compound & symmetry & method & MLFF-relaxed volume [Å3/atom] & formation energy from geometry optimization with a machine learning interatomic potential alone [eV per atom] & energy above the convex hull after relaxation with a machine-learned potential alone [meV per atom] \\
\hline
Pb₂Pd₃Te₂ & No. 166 & a learned potential, which relaxed it where DFT didn't & 22.33 & -0.380 & -9 \\
Al₃Pt₅ & No. 193 & a learned potential, which relaxed it where DFT didn't & 14.61 & -0.757 & 166 \\
GdPt₃Rh₃Si₃ & No. 187 & a learned potential, which relaxed it where DFT didn't & 15.24 & -0.803 & 146 \\
GeHfLi & No. 189 & the learned potential PET-MAD, at its own relaxed structure and not DFT's & 16.72 & -0.490 & 100 \\
Mn2O3 & R-3c & a learned potential, which relaxed it where DFT didn't & 9.98 & -1.956 & 84 \\
CsFeO₆Pb₂ & No. 1 & a learned potential, which relaxed it where DFT didn't & 17.76 & -1.175 & 119 \\
MnNiBe & P-62m & a learned potential, which relaxed it where DFT didn't & 10.66 & -0.205 & 104 \\
O₁₂Sr₃Ta₂V₂ & No. 123 & the learned potential PET-OMATPES, at its own relaxed structure and not DFT's & 12.50 & -3.115 & 19 \\
Be₃La₄Sb₆Si₂ & No. 115 & the learned potential PET-MAD, at its own relaxed structure and not DFT's & 24.47 & -0.727 & 95 \\
Cs3NiO6 & P-1 & a learned potential, which relaxed it where DFT didn't & 23.59 & -1.064 & 54 \\
Re₃W₅ & No. 115 & the learned potential PET-MAD, at its own relaxed structure and not DFT's & 15.58 & 0.010 & 17 \\
Ni₂O₁₁Sr₄V₂ & No. 166 & a learned potential, which relaxed it where DFT didn't & 13.04 & -2.644 & 52 \\
BaCo2AsN & Cmcm & a learned potential, which relaxed it where DFT didn't & 15.85 & -0.405 & 122 \\
AlCaMn₃ & No. 107 & a learned potential, which relaxed it where DFT didn't & 19.14 & 0.182 & 301 \\
AgCsPdTe₂ & No. 129 & the learned potential PET-MAD, at its own relaxed structure and not DFT's & 30.70 & -0.583 & 76 \\
Cs3Mn2F9 & C2 & a learned potential, which relaxed it where DFT didn't & 18.51 & -2.907 & 58 \\
Y3Mn5O10 & C2/m & a learned potential, which relaxed it where DFT didn't & 11.74 & -2.815 & 54 \\
F₃HO₂P₂ & No. 2 & a learned potential, which relaxed it where DFT didn't & 15.05 & -2.012 & 108 \\
CsMnPt4Hg3 & Cm & the learned potential PET-OMATPES, at its own relaxed structure and not DFT's & 24.57 & -0.105 & 267 \\
BiCu4S4 & R-3m & the learned potential PET-MAD, at its own relaxed structure and not DFT's & 18.50 & -0.265 & 37 \\
O₄V₅ & No. 87 & a learned potential, which relaxed it where DFT didn't & 9.56 & -1.811 & 117 \\
NaO₆SbW & No. 7 & the learned potential PET-MAD, at its own relaxed structure and not DFT's & 12.19 & -1.971 & 44 \\
Fe₂O₅V & No. 141 & a learned potential, which relaxed it where DFT didn't & 12.16 & -1.936 & 93 \\
BaCdSb & No. 12 & a learned potential, which relaxed it where DFT didn't & 31.33 & -0.841 & 21 \\
NNa₂Ni & No. 164 & a learned potential, which relaxed it where DFT didn't & 15.53 & -0.096 & 14 \\
V3P2O9 & P-3m1 & the learned potential PET-OMATPES, at its own relaxed structure and not DFT's & 13.17 & -2.408 & 122 \\
Mn₂Na₃S₄ & No. 15 & a learned potential, which relaxed it where DFT didn't & 21.27 & -1.136 & 40 \\
In₃Y₂ & No. 83 & the learned potential PET-MAD, at its own relaxed structure and not DFT's & 26.02 & -0.593 & 48 \\
F₄Fe₂NiO₂ & No. 8 & a learned potential, which relaxed it where DFT didn't & 10.74 & -2.090 & 96 \\
Ca₅Mn₄O₁₁ & No. 2 & the learned potential PET-OMATPES, at its own relaxed structure and not DFT's & 12.85 & -2.546 & 169 \\
ILuS₄Sb₂ & No. 12 & the learned potential PET-MAD, at its own relaxed structure and not DFT's & 29.46 & -0.917 & 41 \\
BaCdAu2C6N6 & P1 & a learned potential, which relaxed it where DFT didn't & 19.64 & 0.081 & 342 \\